Simulation summary

According to r²SCAN with semicore states, an O atom (bonded to 2 In and 1 Ga at 1.79 to 2.19 Å) in amorphous InGaZnO4 (cooled at 3 K/ps) (defect-free, quenched sample 7) (remark: such values missed their lab check; a learned potential made the glass) has a quadrupole coupling C_Q of ¹⁷O of 4.84 MHz.

According to ωB97M-V without VV10//ωB97X-D3(BJ), gaseous TaS (name: tantalum monosulfide) (remark: a ground state's spin is unsure) has a dipole moment of 3.30 D.

According to ωB97M-V/SMD//B3LYP-D4, the aqueous reaction H3PO4 + Ti(OH)3(OSi(OH)3) → Si(OH)3(OP(O)(OH)2) + Ti(OH)4 (1 M undissociated species in pure water, implicit solvent only) (remark: checked against only a few measurements) has a Gibbs energy of reaction at 25 °C of 10.5 kJ/mol and an electronic energy of reaction of 19.3 kJ/mol.

At the r²SCAN with HSE06 band edges level, a substitutional barium impurity at the silicon site in sinoite (Si2ON2) shows a zero phonon line (electron capture at charge -1) of 3.58 eV, a relaxation energy (electron capture at charge -1) of 1.15 eV, a mean phonon energy (electron capture at charge -1) of 87 meV, a classical barrier to nonradiative capture (electron capture at charge -1) of 1.27 eV and an emission width at 300 K (electron capture at charge -1) of 0.77 eV.